Task: estimate the harmonic transition-state theory on optB88-vdW//rev-vdW-DF2 result for the reaction Ir(EtCp)(chd)* → Ir(cyclo[CH2CHCHCHCHCH])(EtCp)* + H* on Ir(211) precovered with 7.7 CO per nm² (1.82 nm² cell, chd: 1,3-cyclohexadiene) (remark: the same calculation in rev-vdW-DF2 missed its lab check on clean surfaces' barriers; an adsorbate's ring lies on the surface, and has nearly left its metal; may be too fast, as any rise to the separated fragments isn't counted).
Answer: log10 of the forward rate coefficient in s⁻¹ at 200 °C 7.8, log10 of the forward rate coefficient in s⁻¹ at 300 °C 8.7 and log10 of the forward rate coefficient in s⁻¹ at 400 °C 9.3

Q: What does harmonic transition-state theory on rev-vdW-DF2 give for CH₃OH* dissociation to CH₂OH* + H* on N(CH₃)₂/Mo(321) with 3.6 N(CH₃)₂ species/nm² (cell cross-section 1.11 nm^2) (remark: this method missed its lab check on clean surfaces' barriers)?
A: The log10 of the forward rate coefficient in s⁻¹ at 200 °C is 5.4, the log10 of the forward rate coefficient in s⁻¹ at 300 °C is 6.6, the log10 of the forward rate coefficient in s⁻¹ at 400 °C is 7.5, the log10(k_rev/s⁻¹) at 300 °C, per site at unit coverages is 3.9 and the log10 of the probability of reaction per impinging gas molecule at 300 °C, provided the layer does not block it is -7.6.

Task: estimate the harmonic transition-state theory on optB88-vdW//rev-vdW-DF2 result for HCHO* dissociation to CH₂* + O* on CO/Rh(111) with 9.9 CO species/nm² (cell cross-section 1.01 nm^2) (remark: the same calculation in rev-vdW-DF2 missed its lab check on clean surfaces' barriers).
Answer: log10 of the forward rate coefficient in s⁻¹ at 200 °C -3.8, log10 of the forward rate coefficient in s⁻¹ at 300 °C -1.0, log10 of the forward rate coefficient in s⁻¹ at 400 °C 0.9, log10(k_rev/s⁻¹) at 300 °C, per site at unit coverages 2.6 and log10 of the probability of reaction per impinging gas molecule at 300 °C, provided the layer does not block it -10.8